HSE06 run on threefold-coordinated Si with two O and one Si neighbours and an unpaired dangling bond, near the SiO2/Si(111) interface, 1.4 Å into the amorphous SiO2 from interface 1, total charge 0, reaction: Si• + HF → Si-F + H (remark: one path at one site in one model; the released atom ends up bonded, not free; not checked against measurements) finished: forward energy barrier = 0.16 eV
r²SCAN run on an N vacancy near the interface of Si3N4 on the polar faces of Al0.25Ga0.75N, 0.8 Å into the Al0.25Ga0.75N from interface 2, the N face, (000-1), of Al0.25Ga0.75N against Si3N4, total charge +1, reaction: the N vacancy + H2 → 2 H on its cations (remark: one path at one site in one model; the start was held apart, and is no minimum; the H2 is bound to the site; a doubtful saddle; no saddle lies above both ends; the climb out of an intermediate well exceeds this barrier; more than one step, with one saddle converged; not checked against measurements) finished: forward energy barrier = 0.00 eV
HSE06 run on an O vacancy near the interface of Al-doped HfO2/SiO2 on Si(001), 0.8 Å into the amorphous SiO2 from interface 2, the first interface of SiO2 with HfO2, total charge +1, reaction: among the atoms of Si-H-Si, a step that breaks Si-H, O-Si and Hf-O and forms Si-Si, O-Hf, O-Hf, O-H, O-Hf and O-Al (remark: one path at one site in one model; a more direct path may be much lower; an end point may not be fully relaxed; may include a change elsewhere in the stack; the start differs between HSE06 and r2SCAN; not checked against measurements) finished: forward energy barrier = 2.85 eV
RPBE run on Si dangling bond back-bonded to three O atoms near the interface of SiO2 on Si0.5Ge0.5(001) strained to Si, 3.6 Å into the amorphous SiO2 from interface 2, total charge 0, reaction: Si-Cl + H2O → Si-OH + HCl (remark: one path at one site in one model; the reactants have a lower arrangement; not checked against measurements) finished: forward energy barrier = 0.99 eV, ΔE_rxn = -0.26 eV
HISS run on an O vacancy near the interface of Al2SiO5 on GaN(0001), 2.4 Å into the amorphous Al2SiO5 from interface 1, the Ga face, (0001), of GaN against Al2SiO5, total charge +1, reaction: among the atoms of Si-H-Si, a step that breaks O-Al, O-Si, O-Al and Si-H and forms O-H, Al-O and Si-Si (remark: one path at one site in one model; a more direct path may be much lower; not checked against measurements) finished: forward energy barrier = 3.13 eV
LC-ωPBE run on near-interface Si dangling bond with one Ge and two Si back-bonds under HfO2/SiO2 on Si-strained Si0.75Ge0.25(001), 0.4 Å into the Si0.75Ge0.25 from interface 1, the upper (001) face of Si0.75Ge0.25 against SiO2, total charge 0, reaction: Si• + HCl → Si-Cl + H (remark: one path at one site in one model; the released atom ends up bonded, not free; an end point may not be fully relaxed; not checked against measurements) finished: forward energy barrier = 1.66 eV
HISS run on N vacancy near the interface of pseudomorphic Al0.25Ga0.75N on GaN(0001), 0.9 Å into the GaN from interface 2, the N face, (000-1), of GaN against Al0.25Ga0.75N, total charge +2, reaction: H in the N vacancy → the vacancy + H on a nearby anion (remark: one path at one site in one model; not checked against measurements) finished: forward energy barrier = 2.57 eV, energy of the transition state relative to the final state = 1.00 eV, ΔE_rxn = 1.56 eV
HSE06 run on a regular O atom near the interface of SiO2 on 4H-SiC(1-100), 1.1 Å into the amorphous SiO2 from interface 1, total charge +1, reaction: H in a bond of the channel → H on the interface's O (remark: one path at one site in one model; not checked against measurements) finished: forward energy barrier = 1.25 eV, energy of the transition state relative to the final state = 2.06 eV, ΔE_rxn = -0.81 eV
r²SCAN run on near-interfacial Si DB (back bonds to 2 O and 1 Si) in the SiO2/Si0.75Ge0.25(110) structure with Si0.75Ge0.25 constrained in-plane to the Si lattice, 1.4 Å into the amorphous SiO2 from interface 1, total charge 0, reaction: Si-H + HCl → Si-Cl + H2 (remark: one path at one site in one model; not checked against measurements) finished: forward energy barrier = 1.27 eV
r²SCAN run on Ga DB backed by three N atoms near the interface of SiO2 with the polar faces of GaN, 0.7 Å into the GaN from interface 1, the Ga face, (0001), of GaN against SiO2, total charge 0, reaction: Ga-Cl + H2O → Ga-OH + HCl (remark: one path at one site in one model; not checked against measurements) finished: forward energy barrier = 2.01 eV, energy of the transition state relative to the final state = 0.39 eV, ΔE_rxn = 1.62 eV
HSE06+D3(BJ) run on O vacancy near the interface of an amorphous SiO2 layer on a MoS2 monolayer, 4.5 Å into the amorphous SiO2 from interface 1, total charge +1, reaction: Si-H-Si → Si-Si + H on a nearby anion (remark: one path at one site in one model; not checked against measurements) finished: forward energy barrier = 2.05 eV
HSE06 run on Si_2O≡Si dangling bond near the Si(001)/HfO2 interface, 0.4 Å into the Si from interface 1, the upper (001) face of Si against HfO2, total charge 0, reaction: Si-H → H in one of that atom's back bonds (remark: one path at one site in one model; this method missed its lab check) finished: forward energy barrier = 1.94 eV, energy of the transition state relative to the final state = 0.07 eV, ΔE_rxn = 1.87 eV